one-shot HSE06 on r²SCAN+rVV10 orbitals and geometries run on a free-standing (111) film of 5 cation layers cut from polar orthorhombic (Pca21) ZrO2, polar axis c, at +1.5% biaxial strain, with 1 × (OH⁻ added on the positive face and H⁺ added on the negative face) per 47 Å² cell (remark: not checked against measurements) finished: surface energy (mean of both faces, relative to the equally strained crystal and free H2O at 0 K) = 1.00 J/m2, energy relative to the bulk monoclinic (P21/c) phase without strain and free H2O at 0 K = 374.2 meV per cation, energy of the equally strained parent crystal relative to the unstrained bulk monoclinic (P21/c) phase = 80.0 meV per cation, ΔE per surface charge pair added by H₂O uptake, vs. the bare slab (negative if favorable) = -1.646 eV
one-shot HSE06 on r²SCAN+rVV10 orbitals and geometries run on vacuum-separated Hf₀.₅Zr₀.₅O₂ (101) slab containing 8 cation planes and constructed from the tetragonal structure (space group P42/nmc), indexed on a 3.6 × 3.6 × 5.2 Å cell, Hf and Zr in alternate planes, with 4 H2O taken up on each face per 45 Å² cell (remark: the same calculation in r2SCAN+rVV10 missed its lab check) finished: surface energy (mean of both faces, relative to the crystal and free H2O at 0 K) = -0.18 J/m2, E_ads per H₂O on the clean slab (negative if exothermic) = -0.954 eV
LDA on r²SCAN+rVV10 geometries run on slab model of the orthorhombic Pca21 HfO₂ (111) surface (free-standing, 5 cation layers), polar axis c, with 1 × (F⁻ added on the positive face and H⁺ added on the negative face) per 45 Å² cell (remark: not checked against measurements) finished: surface energy (mean of both faces, relative to the crystal and free HF at 0 K) = 1.10 J/m2, total energy referenced to the bulk monoclinic (P21/c) crystal and isolated HF molecules at T = 0 K = 358.2 meV per cation, energy of the uncleaved crystal above the bulk monoclinic phase (space group P21/c) = 48.6 meV per cation, ΔE per surface charge pair added by HF uptake, vs. the bare slab (negative if favorable) = -3.165 eV
r²SCAN+rVV10//rev-vdW-DF2 run on Ni2Si [Pnma], (101) surface, outer planes as cut: Ni/Ni/Ni/Si at depths of 0.0/0.1/0.4/0.7 Å, axes: 5.0 × 3.7 × 7.0 Å (remark: not checked against measurements) finished: surface energy (at mid-range chemical potentials) = 3.02 J/m2
PBEsol on r²SCAN+rVV10 geometries run on a free-standing (001) film of 6 cation layers cut from anatase (I41/amd) TiO2, 2×2 cell, with 3 × (O replaced by 2 F) on each face per 57 Å² cell (remark: not checked against measurements) finished: surface energy (mean of both faces, relative to the crystal and free HF and H2O at 0 K) = -0.39 J/m2, ΔE_rxn per O exchanged for 2 F (clean-slab reference, HF consumed, H₂O formed, negative if favored) = -1.761 eV, abs. face-to-face vacuum-level offset = 0.00 eV
LDA on rescaled PBEsol geometries run on TiN [Fm-3m], (223) surface, unreconstructed, vicinal to N-ended (111), lowest-energy edge termination in PBEsol at midway chemical potentials, whose least coordinated atom is N with 3 neighbours, with 0.33 fewer N atoms per period than the crystal and its terraces would have (remark: not checked against measurements) finished: surface energy (chemical potentials midway between the pure elements' limits) = 3.70 J/m2
rev-vdW-DF2 run on NiSi [Pnma, #62], (102) facet, outer planes as cut: Si/Ni/Si/Si at depths of 0.0/0.1/0.3/0.4 Å, axes: 5.2 × 3.4 × 5.6 Å (remark: not checked against measurements) finished: surface energy (at mid-range chemical potentials) = 1.99 J/m2, surface energy (Si-poor limit) = 2.06 J/m2, surface energy (Si-rich limit) = 1.92 J/m2
RPBE//rev-vdW-DF2 run on Al3Ta [I4/mmm], (103) surface, outer planes as cut: Ta/Al/Al/Al at depths of 0.0/0.6/1.1/1.7 Å, axes: 3.8 × 3.8 × 8.6 Å (remark: not checked against measurements) finished: surface energy (at mid-range chemical potentials) = 2.67 J/m2
one-shot HSE06 on r²SCAN+rVV10 orbitals and geometries run on unsupported w-AlN(101̄0) film (P6_3mc, 6 cation layers), 2×1 cell, with 3 HF taken up on each face per 31 Å² cell (remark: not checked against measurements) finished: surface energy (mean of both faces, relative to the crystal and free HF at 0 K) = -1.40 J/m2, total energy referenced to the bulk P63mc wurtzite crystal and isolated HF molecules (T = 0 K) = -225.1 meV per cation, E_ads per HF on the clean slab (negative if exothermic) = -2.417 eV